DFT results

formula	system	theory	remark	result
Rh(C2H4)2(acac) adsorbed on Rh(211) precovered with 1.7 acac per nm²	1.78 nm² cell, acac: acetylacetonate	RPBE//rev-vdW-DF2	the same calculation in rev-vdW-DF2 missed its lab check on clean surfaces	ΔE_ads (negative for stable adsorption) 1.83 eV
CoCp(CO)2 adsorbed on Co/Si-terminated CoSi(100) precovered with 6.4 Cl per nm²	1.56 nm² cell	rev-vdW-DF2	this method missed its lab check on clean surfaces; the surface itself rearranges; the layer rearranges into a higher form than its reference, and a lower one may exist	ΔE_ads (negative for stable adsorption) -1.34 eV; shift in adsorption energy vs. the clean surface (positive if weaker) 0.88 eV
SiMe3(OH) adsorbed on bare monoclinic HfO2(-111)	molecular adsorbate, areal density 0.76 nm⁻²	r2SCAN+rVV10	not checked against measurements; at best metastable, as a reacted form is lower in r2SCAN+rVV10	binding energy to the surface (negative if bound) -1.64 eV
SiH4 adsorbed on I-precovered Mo(110) with 6.2 I atoms per nm²	periodic surface cell of 1.12 square nanometres	rev-vdW-DF2	this method missed its lab check on clean surfaces; the layer rearranges into a higher form than its reference, and a lower one may exist; it may split as it lands	ΔE_ads (negative for stable adsorption) -0.37 eV
H2O adsorbed on Cl-precovered Ru(0001) with 5.9 Cl atoms per nm²	periodic surface cell of 1.02 square nanometres	RPBE//rev-vdW-DF2	the same calculation in rev-vdW-DF2 missed its lab check on clean surfaces	ΔE_ads (negative for stable adsorption) -0.33 eV; shift in adsorption energy vs. the clean surface (positive if weaker) -0.15 eV
Al(iPr-amd)I2 adsorbed on Al/Cu-terminated θ-CuAl2(101)	iPr-amd: N,N'-diisopropylacetamidinate	rev-vdW-DF2	this method missed its lab check; some starts fell apart, so it may be short-lived	ΔE_ads (negative for stable adsorption) -1.34 eV; ΔEf (vs. Al(s), CH4(g), NH3(g), HI(g), H2(g)) 1.91 eV
SiH3(NiPr2) adsorbed on GaN(0001) with OH on 3/4 of the top Ga atoms and H2O on the remaining 1/4	molecular adsorbate, areal density 0.95 nm⁻²	RPBE-D3//r2SCAN+rVV10	not checked against measurements; the slab has an unscreened polarization field; the surface is metastable, as it has a lower form	binding energy to the surface (negative if bound) -0.50 eV
atomic I adsorbed on Si-terminated TaSi2(10-12) precovered with 7.9 CH3 per nm²	1.53 nm² cell	rev-vdW-DF2	this method missed its lab check on clean surfaces; the surface itself rearranges; an adsorbed state may be short-lived; the layer has a lower arrangement that the search missed	ΔE_ads (negative for stable adsorption) -2.33 eV; shift in adsorption energy vs. the clean surface (positive if weaker) 0.45 eV
H2O2 adsorbed on fluorinated anatase TiO2(101), with 5.2 terminal F and 5.2 bridging F per nm²	coverage 0.86 per nm², intact	ωB97M-V//r2SCAN+rVV10	not checked against measurements	binding energy to the surface (negative if bound) -0.33 eV
hexafluoroacetylacetone (enol) adsorbed on β-Si3N4(0001) with 6.0 OH and 6.0 NH per nm²	molecular adsorbate, areal density 0.67 nm⁻²	HSE06-D3//r2SCAN+rVV10	not checked against measurements; the surface is metastable, as it has a lower form	binding energy to the surface (negative if bound) -0.63 eV
Si2H6 adsorbed on Ru/Si-terminated CsCl-type RuSi(110) precovered with 2.1 tmm per nm²	0.97 nm² cell, tmm: trimethylenemethane	r2SCAN+rVV10//rev-vdW-DF2	the same calculation in rev-vdW-DF2 missed its lab check on clean surfaces; an adsorbate has partly split; it may split as it lands	ΔE_ads (negative for stable adsorption) -2.91 eV; shift in adsorption energy vs. the clean surface (positive if weaker) 0.23 eV
CH3 adsorbed on Al/Ni-terminated NiAl(110) precovered with 1.2 iPr-amd per nm²	1.64 nm² cell, iPr-amd: N,N'-diisopropylacetamidinate	RPBE//rev-vdW-DF2	the same calculation in rev-vdW-DF2 missed its lab check on clean surfaces	ΔE_ads (negative for stable adsorption) -0.96 eV
phenol adsorbed on Si(111), with one H on each top Si atom	molecular adsorbate, areal density 0.87 nm⁻²	r2SCAN+rVV10	not checked against measurements	binding energy to the surface (negative if bound) -0.37 eV
SiH3CH3 adsorbate on tetragonal MoSi2(112) (Si termination) precovered with (CH3)3CN at 2.4 nm⁻²	periodic surface cell of 1.65 square nanometres	r2SCAN+rVV10//rev-vdW-DF2	the same calculation in rev-vdW-DF2 missed its lab check on clean surfaces	ΔE_ads (negative for stable adsorption) -0.29 eV
W(CO)6 on Ge(100)-(2×1) with each dimer atom capped by a single H	molecular adsorbate, areal density 0.78 nm⁻²	RPBE-D3//r2SCAN+rVV10	not checked against measurements	binding energy to the surface (negative if bound) -0.45 eV
Al(CH3)2Cl adsorbed on (111)-oriented, Al/Sc-terminated Al3Sc after prior adsorption of 8.6 CH3 per nm²	periodic surface cell of 1.16 square nanometres	rev-vdW-DF2	this method missed its lab check on clean surfaces	ΔE_ads (negative for stable adsorption) -0.64 eV